| formula | space group | functional | result |
|---|---|---|---|
| Ti6CoRh | I4/mmm | r²SCAN | V_zz(Co) -3.20 ×10²¹ V/m²; asymmetry parameter η of the Co EFG tensor 0.00; abs(C_Q) for Co 32.5 MHz; highest Co NQR frequency 6.97 MHz; V_zz(Rh) -1.23 ×10²¹ V/m²; asymmetry parameter η of the Rh EFG tensor 0.00 |
| Ba2O2F2 | C2/m, No. 12 | r²SCAN | V_zz(Ba) 2.21 ×10²¹ V/m²; asymmetry parameter η of the Ba EFG tensor 0.99; abs(C_Q) for Ba 12.6 MHz; highest Ba NQR frequency 7.26 MHz; V_zz(O) 29.0 ×10²¹ V/m²; asymmetry parameter η of the O EFG tensor 0.01 |
| PtPTe | Pbcn, No. 60 | r2SCAN+rVV10 | V_zz(P) -6.80 ×10²¹ V/m²; asymmetry parameter η of the P EFG tensor 0.90; V_zz(Te) -39.4 ×10²¹ V/m²; asymmetry parameter η of the Te EFG tensor 0.98 |
| TiWB | Fmmm | r²SCAN | V_zz(B) 1.26 ×10²¹ V/m²; asymmetry parameter η of the B EFG tensor 0.11; abs(C_Q) for B 1.24 MHz; highest B NQR frequency 0.619 MHz |
| ScHf3Zr3 | P63/m | r²SCAN | V_zz(Sc) 2.55 ×10²¹ V/m²; asymmetry parameter η of the Sc EFG tensor 0.00; abs(C_Q) for Sc 13.5 MHz; highest Sc NQR frequency 2.90 MHz; V_zz(Hf) 8.22 ×10²¹ V/m²; asymmetry parameter η of the Hf EFG tensor 0.70 |
| Sr4TiRuO8 | Cmmm | r²SCAN | V_zz(Ti) -1.06 ×10²¹ V/m²; asymmetry parameter η of the Ti EFG tensor 0.02; abs(C_Q) for Ti 6.33 MHz; highest Ti NQR frequency 1.36 MHz; V_zz(Ru) 15.0 ×10²¹ V/m²; asymmetry parameter η of the Ru EFG tensor 0.00 |
| CoMnW | Imma, No. 74 | r²SCAN | V_zz(Co) 2.02 ×10²¹ V/m²; asymmetry parameter η of the Co EFG tensor 0.10; abs(C_Q) for Co 20.5 MHz; highest Co NQR frequency 4.38 MHz |
| Ca5Si2As2 | Cmce, No. 64 | r2SCAN+rVV10 | V_zz(Si) -1.28 ×10²¹ V/m²; asymmetry parameter η of the Si EFG tensor 0.29; V_zz(As) 1.66 ×10²¹ V/m²; asymmetry parameter η of the As EFG tensor 0.44; abs(C_Q) for As 12.5 MHz; highest As NQR frequency 6.46 MHz |
| PdAg2O2 | Immm, No. 71 | r²SCAN | V_zz(Ag) -10.0 ×10²¹ V/m²; asymmetry parameter η of the Ag EFG tensor 0.37; V_zz(O) -2.50 ×10²¹ V/m²; asymmetry parameter η of the O EFG tensor 0.57; abs(C_Q) for O 1.55 MHz; highest O NQR frequency 0.440 MHz |
| AcAgSeS | R-3m | r2SCAN+rVV10 | V_zz(Ag) -2.21 ×10²¹ V/m²; asymmetry parameter η of the Ag EFG tensor 0.00; V_zz(Ac) 14.6 ×10²¹ V/m²; asymmetry parameter η of the Ac EFG tensor 0.00; V_zz(Se) -3.61 ×10²¹ V/m²; asymmetry parameter η of the Se EFG tensor 0.00 |
| Au4LaSr3 | Im-3m, No. 229 | r²SCAN | V_zz(Sr) -0.56 ×10²¹ V/m²; asymmetry parameter η of the Sr EFG tensor 0.00; abs(C_Q) for Sr 4.11 MHz; highest Sr NQR frequency 0.685 MHz; V_zz(La) 0.00 ×10²¹ V/m² |
| Na2LiAlH6 | R-3 | r²SCAN | V_zz(H) 0.70 ×10²¹ V/m²; asymmetry parameter η of the H EFG tensor 0.09; abs(C_Q) for H 0.048 MHz; highest H NQR frequency 0.037 MHz |